First-principles data

formula  symmetry  functional  result
rhombohedral SnTeTh$_2$  R$\bar{3}$m  DFT (r2SCAN)  enthalpy of formation -0.95 eV atom⁻¹
Th3CoAl3Si2  P-62m  DFT (r2SCAN)  enthalpy of formation -0.57 eV atom⁻¹
monoclinic NbO$_5$V  P2$_1$/m  r2SCAN+rVV10  average volume per atom 11.7 Å³/atom
Ca2PtIn  Fm-3m  DFT (r2SCAN)  planar-surface α$_s$ 28 %; localised surface plasmon Q factor (−ε$_1$/ε$_2$) for 555 nm light 1.54; optical reflectivity at a wavelength of 555 nm 68 %; luminous transmittance in daylight (10 nm film) 60 %; polarization-dependent reflectance difference (555 nm) 0 points